crystal & space group & system & theory & remark & result \\
\hline
orthorhombic SnSiO4 & No. 31 & (100) surface plane, 9.0 Å film & DFT (PBE) & - & mean nearest-neighbour (NN) spacing 1.820 angstrom; film thickness measured between the outermost atomic centers 8.332 angstrom; closest atom–atom distance 1.653 angstrom \\
rhombohedral PtCoOSe & No. 160 & (11-20) surface plane, 4.6 Å film & DFT (PBEsol) & - & mean nearest-neighbour (NN) spacing 1.994 angstrom; film thickness measured between the outermost atomic centers 3.668 angstrom; closest atom–atom distance 1.845 angstrom \\
loellingite FeAs2 & - & (100) surface plane, 7.9 Å film & DFT (r2SCAN) & - & mean nearest-neighbour (NN) spacing 2.292 angstrom; film thickness measured between the outermost atomic centers 7.202 angstrom; closest atom–atom distance 2.252 angstrom \\
trigonal InGaPAs & No. 156 & (11-20) surface plane, 4.1 Å film & DFT (PBEsol) & - & mean nearest-neighbour (NN) spacing 2.372 angstrom; film thickness measured between the outermost atomic centers 2.542 angstrom; closest atom–atom distance 2.306 angstrom \\
monoclinic Hg5Se2Te3 & No. 5 & (100) surface plane, 10.3 Å film & DFT (PBE) & doubtful: the cells may differ in a second way, such as a distortion that only some of them made, so their differences needn't come from the stated change & mean nearest-neighbour (NN) spacing 2.614 angstrom; film thickness measured between the outermost atomic centers 9.897 angstrom \\
NiAg3 & - & (111) slab, about 9 Å thick, with Cu for the outermost Ag & DFT (PBEsol) & - & mean nearest-neighbour (NN) spacing 2.549 angstrom; thickness d from the bottommost to the topmost atom 6.349 angstrom; nearest-neighbor distance between a substituted site and the rest of the film 2.492 angstrom \\
mitrofanovite Pt3Te4 & No. 166 & (10-11) surface plane, 3.5 Å film & DFT (PBE) & - & mean nearest-neighbour (NN) spacing 2.591 angstrom; film thickness measured between the outermost atomic centers 1.646 angstrom; closest atom–atom distance 2.560 angstrom \\
alpha-quartz SiO2 & P3121 & (0001) surface, 9.2 Å film & DFT (PBE) & - & mean nearest-neighbour (NN) spacing 1.608 angstrom; film thickness measured between the outermost atomic centers 8.461 angstrom; closest atom–atom distance 1.533 angstrom \\
BiSbSe3 & R3m & sheet, 3 layers & PBE+D3(BJ) & - & mean nearest-neighbour (NN) spacing 2.863 angstrom; thickness d from the bottommost to the topmost atom 25.88 angstrom; average interlayer spacing 9.467 angstrom \\
rhombohedral ZrC & No. 160 & (11-20) surface plane, 9.9 Å film & DFT (PBE) & - & mean nearest-neighbour (NN) spacing 2.199 angstrom; film thickness measured between the outermost atomic centers 8.382 angstrom; closest atom–atom distance 2.096 angstrom \\
Re2RuPtSi2 & Pmn21 & (100) surface, 7.9 Å film & DFT (PBEsol) & - & mean nearest-neighbour (NN) spacing 2.428 angstrom; film thickness measured between the outermost atomic centers 6.358 angstrom; closest atom–atom distance 2.352 angstrom \\
Pt3Cd & Pm-3m & (111) surface, 6.9 Å film & DFT (r2SCAN) & - & mean nearest-neighbour (NN) spacing 2.789 angstrom; film thickness measured between the outermost atomic centers 5.127 angstrom; closest atom–atom distance 2.775 angstrom \\
Ru2ZnGe & P4/mmm & (110) surface, 4.2 Å film & DFT (r2SCAN) & - & mean nearest-neighbour (NN) spacing 2.582 angstrom; film thickness measured between the outermost atomic centers 2.633 angstrom; closest atom–atom distance 2.572 angstrom \\
K2NiF4-type Ba2RuO4 & No. 139 & (001) surface plane, 20.0 Å film & DFT (PBEsol) & - & mean nearest-neighbour (NN) spacing 2.198 angstrom; film thickness measured between the outermost atomic centers 17.41 angstrom; closest atom–atom distance 1.967 angstrom \\
orthorhombic CrB & - & (001) surface plane, 5.8 Å film & DFT (PBEsol) & doubtful & mean nearest-neighbour (NN) spacing 1.922 angstrom; film thickness measured between the outermost atomic centers 4.348 angstrom; closest atom–atom distance 1.750 angstrom \\
tetragonal CoCu2 & No. 139 & (001) surface plane, 22.5 Å film & DFT (PBE) & - & mean nearest-neighbour (NN) spacing 2.493 angstrom; film thickness measured between the outermost atomic centers 20.47 angstrom; closest atom–atom distance 2.493 angstrom \\